First-principles data

Crystal; Space group; System; Theory; Remark; Substitutional energy [eV]
hexagonal perovskite Ba₅Ta₄O₁₅; -; Hf incorporated on the Ba sublattice (site 1 of 3), 1 in 5; PBEsol; -; 4.0
Ni3V2O8; Cmce; Zn substituting for V, 1 in 4; r2SCAN; -; 7.0
Fe₄NiAl₅; P4/mmm; Ag incorporated on the Ni sublattice, 1 in 4; r2SCAN; doubtful; -0.1
Ti6CoIn2; P-62m; Pb substituting for In, 1 in 6; PBEsol; -; 0.0
Sr₂AuCu; P2₁/m; La incorporated on the Sr sublattice (next to 3 Au and 4 Cu), 1 in 16; r2SCAN+SOC; doubtful: it includes the strain energy of another functional's geometry; 0.0
In₂Ga₂PAs₃; Amm2; Al incorporated on the In sublattice, 1 in 8; r2SCAN+rVV10; doubtful: it includes the strain energy of another functional's geometry; -0.6
Cd2Hg5Te7; I-4m2; In substituting for Hg (site 1 of 3), 1 in 10; vdW-DF-C09; doubtful: it includes the strain energy of another functional's geometry; 0.0
GaPSe₄; P1̄; S incorporated on the Se sublattice (site 2 of 4), 1 in 24; rVV10; -; -0.4
Ti₂ZnN; P6₃/mmc; Ir incorporated on the Zn sublattice, 1 in 8; PBEsol; -; -0.3
Mg₃Sc₂Ru; P4/mmm; Ca incorporated on the Mg sublattice (next to 12 Mg), 1 in 27; PET-OMat-S (machine-learned potential); -; 0.3
chalcostibite CuSbS₂; -; As incorporated on the Cu sublattice, 1 in 8; HSE06; doubtful: it includes the strain energy of another functional's geometry; 2.9
Sr₃AsSb; Pmmn; Te incorporated on the As sublattice, 1 in 6; r2SCAN; -; -0.1
Ti2RuAu; P4/mmm; Zr substituting for Ti, 1 in 16; rev-vdW-DF2; doubtful: it includes the strain energy of another functional's geometry; 0.1
Ca₂Pd₄SnGe₃; C222; Ga incorporated on the Ge sublattice (4-fold site), 1 in 9; optB86b-vdW; doubtful: it includes the strain energy of another functional's geometry; -0.3
BaNiGa₂; Cmcm; Cu incorporated on the Ni sublattice, 1 in 8; PET-OMat-S (machine-learned potential); -; 0.3
Bi₄Ta₂O₁₁; P1̄; Hf incorporated on the Ta sublattice (site 1 of 2), 1 in 4; MACE-MPA-0 (machine-learned potential); -; -0.4